- GaAlAs2 (P63mc): r2SCAN+D3(BJ) formation energy per atom -0.24 eV/atom
- Ge11Pb (C222): optB88-vdW (remark: doubtful: it includes the strain energy of another functional's geometry) formation energy per atom 0.09 eV/atom
- MoPt3 (Pmmn): vdW-DF formation energy per atom -0.27 eV/atom
- HgPb5S3Te3 (P3m1): PBEsol formation energy per atom -0.36 eV/atom
- ordered Ge0.5Si2Sn0.5C2 (Cm): vdW-DF3-opt1 (remark: doubtful: it includes the strain energy of another functional's geometry) formation energy per atom 0.19 eV/atom
- Ba2Se4Tc (I4/mmm): r2SCAN formation energy per atom -1.36 eV/atom
- Rh5Sn3 (Cmmm): r2SCAN formation energy per atom -0.39 eV/atom
- CoFe4Ge2Ir (P-4m2): HSE06 (remark: doubtful: it includes the strain energy of another functional's geometry) formation energy per atom -0.17 eV/atom
- AgCa4Pt (C2/c): r2SCAN formation energy per atom -0.50 eV/atom
- Ni2Cu7 (P-31m): r2SCAN formation energy per atom 0.02 eV/atom
- Hg2Zn3SSe4 (R3m): SCAN+rVV10 (remark: doubtful: it includes the strain energy of another functional's geometry) formation energy per atom -0.52 eV/atom
- ordered Mg0.2Zn0.8S0.6Se0.4 (R3m): LAK (remark: doubtful: it includes the strain energy of another functional's geometry) formation energy per atom -1.14 eV/atom
- Pt2SSe5V (P3m1): rVV10 formation energy per atom -0.44 eV/atom
- CoNi3V4 (P4/mmm): PBEsol formation energy per atom -0.04 eV/atom
- AsPRu (P2/m): r2SCAN formation energy per atom -0.53 eV/atom
- Hf3TiBi2As2 (P-6m2): PET-MAD-S 1.6 (machine-learned potential) formation energy per atom -0.72 eV/atom